Calculated properties

| crystal | space group | theory | result |
|---|---|---|---|
| orthorhombic Eu$_{2}$IBrF$_{2}$ | No. 51 | r2SCAN+rVV10 | density 6.40 g/cm³; energy above competing phases 17 meV/atom; cohesive energy 4.76 eV/atom |
| monoclinic Na$_{5}$Mn$_{6}$Pd$_{12}$O$_{36}$ | No. 10 | r2SCAN+U | density 4.79 g/cm³ |